When Rh on In's site in zinc-blende InAs [F-43m] (in the growth that favours it most, with chemical potentials relative to the elements of -0.82 eV for Rh and -0.27 eV for In) is calculated with r2SCAN+rVV10 with HSE06 band edges (remark: a lower state may be missing; not checked against measurements), the formation energy E_f of the defect with charge +1 for a Fermi level at the top of the valence band is 2.12 eV, the formation energy E_f of the defect with charge 0 for a Fermi level at the top of the valence band is 2.51 eV and the E_form (E_F at midgap) is 2.34 eV.
We ran r2SCAN with HSE06 band edges on a Cu_Si center in α-quartz silica (growth conditions chosen to minimise the dopant's formation energy, chemical potentials of -0.47 eV (Cu) and -6.86 eV (Si) referenced to the elements) (remark: not checked against measurements) and found that its formation energy E_f of the defect with charge +1 for a Fermi level at the top of the valence band is 3.51 eV, its formation energy E_f of the defect with charge 0 for a Fermi level at the top of the valence band is 4.33 eV, its formation energy E_f of the defect with charge -1 for a Fermi level at the top of the valence band is 6.83 eV and its E_form (E_F at midgap) is 2.94 eV.
When a Ni_Hf center in baddeleyite-type hafnia (chemical potentials referenced to the elemental phases) is calculated with DFT-HSE06 (remark: a hybrid suits this metal reservoir poorly; not checked against measurements), the formation energy E_f of the defect with charge -3 for a Fermi level at the top of the valence band is 18.75 eV.
We ran DFT-HSE06 on a P_i center in hafnium silicate (HfSiO4) [I41/amd] (chemical potentials referenced to the elemental phases) (remark: a lower state may be missing; an unsure finite-size correction; not checked against measurements) and found that its formation energy E_f of the defect with charge +5 for a Fermi level at the top of the valence band is -9.72 eV.
We ran r2SCAN+rVV10 with HSE06 band edges on a Pt_i center in hexagonal boron nitride (under the most favourable growth conditions for the dopant, Δμ_Pt = 0 eV relative to the elemental phase) (remark: a lower state may be missing; an unsure finite-size correction; not checked against measurements) and found that its formation energy E_f of the defect with charge +2 for a Fermi level at the top of the valence band is 2.56 eV.
We ran r2SCAN with HSE06 band edges + a hydrogenic model with r2SCAN's band mass on a Cl_N center in gallium nitride (GaN) (growth conditions chosen to minimise the dopant's formation energy, chemical potentials of -1.82 eV (Cl) and -1.3 eV (N) referenced to the elements) (remark: not converged with the cell's size; not checked against measurements) and found that its formation energy E_f of the defect with charge +1 for a Fermi level at the top of the valence band is 1.77 eV and its formation energy E_f of the defect with charge 0 for a Fermi level at the top of the valence band is 4.96 eV.
We ran r2SCAN+rVV10 with HSE06 band edges on a Zn_i center in In3AlAs4 [P-43m] (ordered phase of the alloy, optimal growth conditions for incorporation, Zn chemical potential 0 eV relative to its elemental reference) (remark: a lower state may be missing; not checked against measurements) and found that its formation energy E_f of the defect with charge +2 for a Fermi level at the top of the valence band is 0.03 eV and its E_form (E_F at midgap) is 1.06 eV.
When a P_N center in tantalum(V) nitride (Ta3N5) [Cmcm] (Wyckoff position 8f, coordinated by 4 Ta at 2.12 Å on average, μ_P − μ_P(element) = -0.37 eV and μ_N − μ_N(element) = -1.02 eV) is calculated with r2SCAN with HSE06 band edges (remark: an unsure finite-size correction; not checked against measurements), the formation energy E_f of the defect with charge +6 for a Fermi level at the top of the valence band is -6.08 eV.